DFT results

When a lone Cu adatom on the Al-alloyed Mo(110) surface, with Al in 25% of top-layer sites is calculated with r2SCAN+rVV10 (remark: the added element's arrangement is assumed), the minimum adatom–Mo distance in the ground-state adsorption geometry is 2.50 Å, the perpendicular height over the clean surface's highest atom, in the most favorable site is 1.67 Å, the net atomic charge from Bader analysis at the most stable site is -0.31 e and the absolute Hirshfeld spin moment of the adatom at its most stable site is 0.00 μ_B.